Computed values

crystal  case  theory  remark  log10(equilibrium coverage) of the molecularly adsorbed species at 250 °C, as a fraction of sites and with reactions neglected
a-SiO2 with an OH site density of 4.1 sites/nm²  HfCl4 adsorbed on a full inhibitor layer of trimethoxy(phenyl)silane (bound by SiPh(OMe)3 + H* → SiC8H11O2* + CH4O; 2.1 per nm²), less one molecule per cell,, 1.45 nm² surface unit cell, gas-phase pressure of 10 Pa  transition-state theory on optB88-vdW//r2SCAN+rVV10  not checked against measurements; one patch of a glass that a learned potential made; the reference layer relaxed to a lower form; the slab has a lower form; with estimated vibrations  -0.1